{"compound": "interstitial oxygen in amorphous indium gallium zinc oxide (In:Ga:Zn = 1:2:1)", "system": "at a site where it rests at charge 0 as a peroxide ion, with O bonded to In at 2.11 Å, Zn at 2.11 Å, and O bonded to Ga at 1.85 Å, In at 2.32 Å, Fermi level at the conduction band minimum, against ½O2", "method": "HISS", "remark": "a learned potential made the glass; not checked against measurements, and a related check on crystals missed; a single hole may be bound too weakly; one site in one model", "defect formation energy E^f[X^q] for q = -1 [eV]": -0.33}